First-principles data

When Cu6FeO8 (Fm-3m) is calculated with r2SCAN+U+rVV10, the volume is 12.3 Å³/atom.
When C7H4OClF (P21/c) is calculated with HSE06+D3, the volume is 11.9 Å³/atom.
When ferrous molybdate (P1̄) is calculated with r2SCAN, the volume is 13.3 Å³/atom.
When SrMn2F6 (Pnma) is calculated with r2SCAN+U, the volume is 14.4 Å³/atom.
When ZrSnSb (P4/nmm) is calculated with r2SCAN, the volume is 24.1 Å³/atom.
When strontium digallide (P6/mmm) is calculated with r2SCAN, the volume is 25.7 Å³/atom.
When MnTi₂S₆ (C2/m) is calculated with r2SCAN, the volume is 20.4 Å³/atom.
When MnFe₂ (Cmcm) is calculated with r2SCAN, the volume is 13.1 Å³/atom.